Computed values

At the DFT-r2SCAN level, a (110) film of FeAl (about 8 Å thick, with Co for the outermost Al) shows a net magnetic moment of 1.67 μB/atom.
According to DFT-PBEsol, a Co₃Cu₃Al₂(10-10) slab (R-3m) (3.5-Å-thick slab) has a net magnetic moment of 0.33 μB/atom.
At the DFT-PBE level, WV3O8 (Pmmm) shows a net magnetic moment of 0.35 μB/atom.
According to DFT (LDA), a (110) surface slab of YCu (thickness ≈ 7 Å, Zr substituted for the outermost Y) has a net magnetic moment of 0.00 μB/atom.
At the LAK level, a zircon-type GdVO₄(1 1 0) slab (10.3-Å-thick slab) shows a net magnetic moment of 1.17 μB/atom.
At the DFT-r2SCAN level, Mn₂AlAs (P2₁) shows a net magnetic moment of 1.19 μB/atom.
According to DFT-PBE, a sheet of Na2ReIBr5 has a net magnetic moment of 0.33 μB/atom.
At the DFT-PBEsol level, a (001) surface slab of Fe (thickness ≈ 14 Å) (remark: doubtful) shows a net magnetic moment of 1.21 μB/atom.
According to DFT-PBEsol, Fe₂Co₂PdPtMn₂ (R3m) has a net magnetic moment of 2.12 μB/atom.
At the DFT-PBE level, Sr₂ZrMnO₆ (P4/mmm) (remark: not the ground state) shows a net magnetic moment of 0.30 μB/atom.
At the DFT-PBEsol level, NaCoO₂ (Pmmn) shows a net magnetic moment of 0.16 μB/atom.
At the DFT-PBE level, a MoNiSi(1 1 0) slab (F-43m) (7.9-Å-thick slab) shows a net magnetic moment of 0.21 μB/atom.
At the DFT-PBEsol level, a (110) surface slab of Mn₂PdNi (thickness ≈ 8 Å, indices referred to the ordered cell) shows a net magnetic moment of 2.18 μB/atom.
According to DFT-r2SCAN, the (001) surface of epsilon-FeSi (P213) (8.8 Å film) has a net magnetic moment of 0.77 μB/atom.
According to DFT-PBE, the (11-20) surface of MnCoPb (P63/mmc) (9.0 Å film) has a net magnetic moment of 1.66 μB/atom.
At the DFT (LDA) level, ThCr2Si2-type SrCo₂P₂ (I4/mmm) shows a net magnetic moment of 0.11 μB/atom.
According to DFT (LDA), Fe₂PCl (P4mm) has a net magnetic moment of 1.05 μB/atom.
At the WC level, the (100) surface of HfVO4 (P-421m) (9.3 Å film) shows a net magnetic moment of 0.17 μB/atom.
According to DFT-r2SCAN, a (0001) surface slab of Al (thickness ≈ 12 Å, Co substituted for the outermost Al) has a net magnetic moment of 0.55 μB/atom.
According to DFT-PBE, a tetragonal Fe₂As(1 0 0) slab (3.7-Å-thick slab) has a net magnetic moment of 1.61 μB/atom.
According to optB88-vdW, IrCoCdSi (P4mm) has a net magnetic moment of 0.03 μB/atom.
At the DFT-PBE level, the (100) surface of CoPtNi (P4/nmm) (3.9 Å film) shows a net magnetic moment of 1.00 μB/atom.
According to DFT (LDA), the (001) surface of MnSe (Fm-3m) (10.2 Å film) has a net magnetic moment of 1.95 μB/atom.
According to DFT-PBEsol, a Fe₅CoNi₂(0 1 0) slab (Cmm2) (3.8-Å-thick slab) has a net magnetic moment of 2.08 μB/atom.
At the DFT-r2SCAN level, the (100) surface of GdPd2P2 (I4/mmm) (6.2 Å film) shows a net magnetic moment of 1.50 μB/atom.
At the DFT (LDA) level, a (001) surface slab of Nb (thickness ≈ 12 Å, Mo substituted for the outermost Nb) (remark: doubtful) shows a net magnetic moment of 0.00 μB/atom.
At the DFT-PBEsol level, a MnGa(0 0 1) slab (P2₁3) (9.4-Å-thick slab) shows a net magnetic moment of 1.25 μB/atom.
According to DFT-PBEsol, RuFe₂Co₂Ni (I4mm) has a net magnetic moment of 1.21 μB/atom.
According to DFT-PBE, a B27 FeB(0 0 1) slab (4.0-Å-thick slab) has a net magnetic moment of 1.00 μB/atom.
According to DFT-PBEsol, CaCu5-type LaNi₅ has a net magnetic moment of 0.22 μB/atom.
At the DFT-r2SCAN level, Ba₂RuSnO₆ (Fm-3m) shows a net magnetic moment of 0.22 μB/atom.
At the rev-vdW-DF2 level, a 2D sheet of 1T-CrTe₂ (number of layers: 3) shows a net magnetic moment of 0.81 μB/atom.